Calculated properties

DFT-PBEsol predicts that a (001)-oriented PdNi2 surface (space group C2/c, no. 15) (thickness t = 10.5 Å) has a surface energy per unit area of 1.92 J/m^2.
PBE+D3(BJ) predicts that a freestanding sheet of HfZrSeS5 (space group Pm, no. 6) (1L) has a cleaving energy of 0.39 J/m^2.
DFT-PBEsol gives a (10-10)-oriented TiSi surface (space group P6_3/mmc, no. 194) (thickness t = 8.9 Å) a N(E) within ~0.2 eV of E_F of 0.633 states/eV per atom.
DFT-PBE gives Cd2SSe (space group R-3m, no. 166) (remark: doubtful) a N(E) within ~0.2 eV of E_F of 0.109 states/eV per atom.
DFT-PBE predicts that Zn(Pt) in CoPtAl2 (space group P4/mmm, no. 123) (1 out of 8) has a cell parameter a of 2.985 Å, a length of lattice vector c of 5.939 Å, a mean dopant-site bond length (CN = 14) of 2.794 Å and an atomic volume change ΔΩ/Ω_0 of -0.135 %.
rSCAN gives a freestanding sheet of SiS2 (space group P4_2/nmc, no. 137) (4L) an electron affinity χ of 4.00 eV.
WC gives the (100) surface of rutile WO2 (space group P42/mnm) (7.5 Å film) a surface energy per unit area of 1.94 J/m^2.
DFT-PBE gives a (110)-oriented Ni2MnIn surface (space group Fm-3m, no. 225) (thickness t = 6.4 Å) a N(E) within ~0.2 eV of E_F of 0.736 states/eV per atom, a degree of spin polarisation around E_F of -20.21 % and a maximum site-projected spin moment of 3.698 μ_B.
DFT (LDA) gives In(Sn) in SnGe (space group F-43m, no. 216) (12.5% In substitution) a cell parameter a of 6.052 Å, a mean dopant-site bond length (CN = 4) of 2.585 Å and an atomic volume change ΔΩ/Ω_0 of -0.286 %.
DFT-PBEsol predicts that the (010) surface of HfSnO4 (space group P21/c) (4.8 Å film) has a surface energy per unit area of 1.36 J/m^2.
PET-MAD-S 1.6 (machine-learned potential) gives the (110) surface of ZnTe (space group F-43m) (6.6 Å film) a surface energy per unit area of 0.38 J/m^2. Experiment gives the (110) surface of ZnTe (F-43m) a surface energy of 0.56 J/m² ((110) face, fracture energy, fracture experiments).
PBEsol+D3(BJ) predicts that a (110)-oriented vacancy-ordered double perovskite Cs2SnCl6 surface (thickness t = 7.3 Å) has an electron affinity χ of 4.00 eV.
PET-MAD-S 1.6 (machine-learned potential) predicts that AlInB4N6 (space group Cm, no. 8) has a G_H of 81.53 GPa, an E_VRH of 211.8 GPa, a highest zone-center phonon frequency of the computed cell of 1335 1/cm, a mixing enthalpy with respect to Cm AlB2N3 and Cm InB2N3 of 22.79 meV per atom, a Poisson's ratio ν_H in the Hill approximation of 0.299 and a speed of sound (longitudinal, polycrystalline) of 8.658 km s⁻¹.
hybrid DFT (HSE06) gives H12CrN4Cl2I (space group C2/m, no. 12) a calculated widest gap in the density of states around E_F of 4.120 eV, a calculated HOMO-LUMO energy gap ΔE_HL of 4.120 eV and a maximum site-projected spin moment of 2.932 μ_B.
PBE+SOC gives a sheet of WReSe4 (space group Cm) (1 layer) a calculated VBM–CBM gap of 0.00 eV.
DFT-PBEsol predicts that Sn5GeC6 (space group P31m, no. 157) has an empirical Vickers hardness estimate of 14.72 GPa, a speed of sound (longitudinal, polycrystalline) of 6.359 km s⁻¹, a transverse sound velocity v_t of the polycrystalline aggregate of 3.805 km s⁻¹ and a Debye temperature derived from elastic moduli of 506.4 K.
DFT-PBE predicts that PdNiGe2 (space group Pmn2_1, no. 31) has a mean atomic volume of 15.3 Å^3/atom.
MACE-MPA-0 (machine-learned potential) gives a (010)-oriented Mg3Zn2O5 surface (space group Immm, no. 71) (thickness t = 8.5 Å) a surface energy per unit area of 0.71 J/m^2.
DFT-PBE gives Ge3Sn3N8 (space group P-6, no. 174) a K_0 of 101 GPa.
DFT-PBE predicts that Zn(Sb) in a sheet of BiSbSeTe2 (25% Zn substitution) (remark: doubtful: the moment doesn't fit the electron count, so bands are partly filled on this k-mesh) has a net magnetic moment of the simulation cell (spin only) of 0.775 μ_B and a maximum site-projected spin moment of 0.063 μ_B.
SevenNet-l3i5 (machine-learned potential) predicts that MnCoSb4 (space group P2/m) has a formation energy from the elements of -0.11 eV atom⁻¹.
DFT-PBE predicts that HfWZr4Ti2N8 (space group I4/mmm) has a formation energy from the elements of -1.48 eV atom⁻¹.
DFT-PBEsol predicts that N(O) (site 3 of 3) in SiO2 (space group Ima2, no. 46) (4.17% N substitution) has a net magnetic moment of the simulation cell (spin only) of 1 μ_B and a maximum site-projected spin moment of 0.500 μ_B.
rSCAN predicts that a (010)-oriented Pb3HgSeTe3 surface (space group Amm2, no. 38) (thickness t = 18.2 Å) (remark: doubtful: it includes the strain energy of another functional's geometry) has a surface energy per unit area of 0.30 J/m^2.
PET-OMat-S (machine-learned potential) gives Li8Na4HgPb3 (space group Pm-3m, no. 221) a transverse sound velocity v_t of the polycrystalline aggregate of 1.718 km s⁻¹ and a Debye temperature derived from elastic moduli of 203.2 K.
DFT-PBEsol gives P substituting for C (next to 6 Nb) in HfNbAlC (space group P-3m1) (1 in 8) a N(E) within ~0.4 eV of E_F of 0.382 states/eV per atom.
GLLB-SC predicts that a freestanding sheet of alpha-MoO3 (2L) has a calculated VBM–CBM gap of 3.26 eV. In the lab, bulk MoO3 (Pnma) shows a band gap of 2.9 eV.
DFT-PBE predicts that a neutral Ta vacancy in TaNbC2 (space group P-6m2) (36-atom cell, from the pure elements) (remark: doubtful: it includes the strain energy of another functional's geometry) has an energy of formation of 4.07 eV.
rSCAN predicts that a (001) film of AlN (about 8 Å thick) has a VBM depth below vacuum of 5.03 eV.
hybrid DFT (HSE06) gives PbSiC2 (space group P-4m2, no. 115) a calculated VBM–CBM gap of 1.85 eV.
DFT (r2SCAN) gives Zn substituting for Cu in lautite (CuAsS) (space group Pnma) (12.5% Zn) a N(E) within ~0.4 eV of E_F of 0.105 states/eV per atom.
DFT-PBEsol gives ScBiAl2O6 (space group P4_2/mcm, no. 132) a mass per unit volume of 6.668 g/cc, an average nearest-neighbor distance of 1.963 Å, a cell parameter a of 5.213 Å, a length of lattice vector c of 7.401 Å and an average nearest-neighbor distance around Sc (CN = 12) of 2.594 Å.